Computed values

[DFT (PBEsol)] HfO₂:(Y,Nb) in the polar Pca2₁ phase, on 12.5% and 12.5% of cation sites respectively, stress-free, one quasi-random Hf24Y4Nb4O64 cell, uniform polarization reversal through the tetragonal structure (remark: not checked against measurements): switching barrier = 48.4 meV per formula unit, energy of the reversed state relative to the start, with the dopants left in place = -2.7 meV per formula unit, spontaneous polarization (half the charge switched along c) = 53.9 μC/cm²
[r2SCAN+rVV10//rev-vdW-DF2] Ti(N(CH3)2)3Cp adsorbed on Si-terminated C54-TiSi2(111) (remark: the same calculation in rev-vdW-DF2 missed its lab check): formation energy (against Ti(N(CH3)2)3Cp(g)) = -1.36 eV, formation energy (against Ti(s), CH4(g), NH3(g) and H2(g)) = 9.31 eV
[r2SCAN meta-GGA] bixbyite In2O3 [Ia-3], Se on O's site, charge 0, atom: O with 4 In at 2.14 to 2.28 Å, 2.8 Å from the defect: Bader charge of O (ground state) = -1.28 e, change in the Bader charge of O (from the perfect crystal) = 0.01 e
[scalar-relativistic CCSD(T)] isolated neutral Ne–Os atom pair, lowest electronic state found, relative to the separate atoms (remark: not checked against measurements; lacks spin-orbit coupling, which matters here): interaction energy (1.5 Å apart) = 9.246 eV, interaction energy (1.6 Å apart) = 6.356 eV, interaction energy (1.8 Å apart) = 2.973 eV, interaction energy (2 Å apart) = 1.499 eV, interaction energy (2.2 Å apart) = 0.819 eV, interaction energy (2.4 Å apart) = 0.465 eV
[ωB97M-V//r2SCAN+rVV10] amorphous SiO2 with 4.1 OH per nm², reaction O-H* + Ru(EtCp)2 → O-Ru(EtCp)* + EtCpH (Ru(EtCp)2 = bis(ethylcyclopentadienyl)ruthenium) at a full inhibitor layer of 1,3-diisopropylimidazol-2-ylidene (bound by IiPr + H* → C9H17N2*; 0.7 per nm²), 1.45 nm² cell (remark: not checked against measurements; one patch of a glass that a learned potential made; the slab has a lower form): transition-state energy (relative to the separated reactants) = 1.23 eV, activation barrier (from the adsorbed state) = 2.21 eV, reaction energy (from the separated reactants to the adsorbed products) = 0.40 eV, reaction energy (from the separated reactants to the separated products) = 2.14 eV
[r2SCAN + SOC] CuAl2-type Zr₂Rh, r2SCAN structure (remark: the lattice has imaginary phonons at 295 K in one or more functionals): product ρλ of resistivity and mean free path (constant mean free path, along a) = 10.7 ×10⁻¹⁶ Ω m², product ρλ of resistivity and mean free path (constant mean free path, along c) = 12.4 ×10⁻¹⁶ Ω m², product ρλ of resistivity and mean free path (constant mean free path, from the conductivity's mean over directions) = 11.2 ×10⁻¹⁶ Ω m²
[HSE06 hybrid DFT] β-Si₃N₄, Pt substitutional on Si, net spin 1 μB at charge +1 and 0 μB at charge 0 (remark: such values missed their lab check): emission width at 0 K (electron capture at charge +1) = 0.49 eV
[harmonic transition-state theory on rev-vdW-DF2] scission of surface-bound CH₂CO into surface-bound CH₂ and CO on Ir(211) (remark: this method missed its lab check on barriers; the saddle is mainly another motion than the bond's breaking): log10 of the forward rate constant in s⁻¹ (200 °C) = 12.3, log10 of the forward rate constant in s⁻¹ (300 °C) = 12.3, log10 of the forward rate constant in s⁻¹ (400 °C) = 12.3, log10 of the backward rate constant in s⁻¹ (300 °C, per site at unit coverages) = 0.5, log10 of the reaction probability per collision from the gas (300 °C) = 0.0
[RPBE on r2SCAN+rVV10 geometries] MFM capacitor at V = 0 (film: Pca21 Hf₀.₅Zr₀.₅O₂ (001), both electrodes: W (110)), 8 cation planes thick, ordered alloy, bcc W strained to fit the film, abrupt single-domain model, polarization counted from cubic fluorite, with 1/2 H added for each outermost cation at its top interface, polarized away from the top interface (remark: not checked against measurements; includes any change in the interface's reconstruction): energy change from the stoichiometric interface (relative to H2 at 0 K, uncorrected) = -0.20 eV per H added
[r2SCAN on HSE06 geometries] zinc-blende GaP, P vacancy, charge +2, spin 1/2, about C3v symmetry, nucleus: Ga with 3 P at 2.31 Å, 4.32 Å from the atom with the most spin (remark: this charge is never the stable one): net spin on the atom (in its Voronoi cell) = 0.139 electrons
[optB86b-vdW on r2SCAN geometries] TiB₂ [P6/mmm], Al diffusion by exchange with a vacancy, on Ti's site, paired with a vacancy of Ti (remark: not checked against measurements; may not be converged with the cell's size): solute-vacancy binding energy (positive if they attract) = 0.08 eV
[ωB97M-V//ωB97X-D3(BJ)] unimolecular decomposition of CF₂ICF₂I(g) to CF₂ICFI(g) and F(g), parent molecule: tetrafluoro-1,2-diiodoethane (remark: not checked against measurements): bond dissociation energy at 0 K = 4.84 eV